Calculated properties

| Compound | Space group | Theory | Result |
|---|---|---|---|
| LaZn | Cmcm | r²SCAN | minimum Zn–Zn interatomic distance 2.71 Å; closest La–Zn contact distance 3.18 Å |
| Al2Au2Sr | I4/mmm | r²SCAN | closest Au–Al contact distance 2.58 Å; closest Sr–Au contact distance 3.40 Å |
| Ba2DyO6Os | Fm-3m | r²SCAN | closest Os–O contact distance 1.96 Å; closest Dy–O contact distance 2.22 Å; closest Ba–O contact distance 2.96 Å |
| InPd4Sc3 | R-3m | r²SCAN | closest Sc–Pd contact distance 2.73 Å; closest Pd–In contact distance 2.88 Å |
| AlCu4Mg | F-43m | r²SCAN | minimum Cu–Cu interatomic distance 2.41 Å; closest Cu–Al contact distance 2.84 Å; closest Mg–Cu contact distance 2.84 Å |
| Ba2NpTe6Tl3 | C2/m | r2SCAN+rVV10 | closest Np–Te contact distance 3.05 Å; closest Tl–Te contact distance 3.30 Å; closest Ba–Te contact distance 3.44 Å |
| CoInLa2Zn | P4/mmm | r²SCAN | closest Co–Zn contact distance 2.38 Å; closest La–Co contact distance 2.59 Å; closest La–In contact distance 3.52 Å |
| FrWF6 | C2/c | r2SCAN+U | closest W–F contact distance 1.89 Å; closest Fr–F contact distance 3.15 Å |
| Ag4LaSc5 | P4/mmm | r²SCAN | closest Sc–Ag contact distance 2.93 Å; minimum La–La interatomic distance 3.42 Å |
| Cu2GdO2TbTe2 | P4mm | r²SCAN | closest Tb–O contact distance 2.27 Å; closest Gd–O contact distance 2.29 Å; closest Cu–Te contact distance 2.65 Å |
| Au2BaIn | P63/mmc | r²SCAN | closest Au–In contact distance 2.84 Å; closest Ba–Au contact distance 3.42 Å |
| FeIr2Cu | C2/m | r²SCAN | closest Ir–Cu contact distance 2.59 Å; closest Fe–Ir contact distance 2.60 Å |